First-principles data

| Compound | Space group | Case | Method | Remark | Result | measured |
|---|---|---|---|---|---|---|
| Zr₂HfSr₃O₉ | P4/mmm, #123 | - | CHGNet 0.3.0 (machine-learned potential) | - | elastic stiffness coefficient c44 49.78 GPa; Poisson's ratio (Hill) 0.312; isotropic aggregate VP 6.560 km s⁻¹; transverse wave speed cT in a polycrystalline solid 3.427 km s⁻¹; Debye temperature from elastic constants 466.9 K | - |
| Ti₃WSi₃Ge | Pm, #6 | +2.4% biaxial strain parallel to (001), zero out-of-plane strain | r2SCAN+rVV10 | - | computed band gap 0.00 eV | - |
| Ta2O5 | Pmm2 | -3% biaxial strain in the (001) plane, other dimensions held | PET-OMAD-S+D3(BJ) (machine-learned potential) | - | energy relative to the unstrained structure 33.10 meV per atom; average in-plane stress (σxx + σyy)/2 (tensile > 0) -15.23 GPa | - |
| Zr₃N | R3̄c, #167 | under biaxial strain of -1.5% in the (0001) plane | LDA (VWN) | doubtful: it includes the strain energy of another functional's geometry | energy relative to the unstrained structure 0.154 meV per atom | - |
| cubic double perovskite ReCrSr₂O₆ | - | - | PBE+U | - | heat of formation -2.67 eV atom⁻¹ | - |
| D019 Cd₃Mg | - | - | PBEsol | - | lowest q = 0 optical phonon frequency ν_opt (minus sign if imaginary) 69.07 cm⁻¹ | - |
| TaZrGe₂Si₂ | C2, #5 | - | PBE | - | heat of formation -0.42 eV atom⁻¹ | - |
| C15b Ni₅Zr | - | under biaxial strain of +2.4% in the (111) plane | PBE | - | DOS near EF (about ±0.2 eV) 1.198 states/eV per atom; spin polarization around the Fermi energy -26.85 %; largest atomic spin magnetic moment 0.300 μB; energy relative to the unstrained structure 13.54 meV per atom; average in-plane stress (σxx + σyy)/2 (tensile > 0) 7.024 GPa | - |
| VN | P6₃mc, #186 | using the AlN cell parameters | PBEsol | - | elastic stiffness coefficient c44 41.01 GPa | - |
| InMg₂PO₂ | I4/mmm, #139 | - | revTPSS | doubtful: it includes the strain energy of another functional's geometry | heat of formation -1.59 eV atom⁻¹ | - |
| Pd₂GeSi | P4/mmm, #123 | - | SevenNet-l3i5 (machine-learned potential) | doubtful: it relaxed to a cell whose proportions differ from the given one's by over 8%; without LO-TO splitting | top zone-centre optical mode 172 cm⁻¹ | - |
| NiSi₂ | I4/mmm, #139 | - | GFN1-xTB (tight binding) | doubtful: it relaxed to a cell whose proportions differ from the given one's by over 8% | relative energy (fluorite-type polymorph taken as zero) 159.9 meV per atom | - |
| Al₂Co₂Ti | I4/mmm, #139 | under biaxial strain of +2% in the (001) plane | PET-OMat-S (machine-learned potential) | - | cell volume per atom 13.6 A^3/atom | - |
| Al₂Pt | I4/mmm, #139 | -3% biaxial strain parallel to (001), zero out-of-plane strain | r²SCAN | - | lowest q = 0 optical phonon frequency ν_opt (minus sign if imaginary) 192.6 cm⁻¹ | - |
| Ta₂YLaO₈ | C2, #5 | under biaxial strain of +0.75% in the (001) plane | PBE | - | computed band gap 4.14 eV | - |
| HfO₂ | I4₁/amd, #141 | - | SCAN | doubtful: it includes the strain energy of another functional's geometry | heat of formation -3.54 eV atom⁻¹ | HfO2 (monoclinic, P21/c): formation enthalpy -1144.7 kJ/mol (298 K) |